According to r²SCAN, Ni2RuAl2Te in P4/nmm has a mass per unit volume of 6.79 g/cc, a ΔE vs. competing phases of 111 meV atom⁻¹, a cohesive energy of 4.67 eV/atom and a D(E_F) of 0.57 per eV per atom.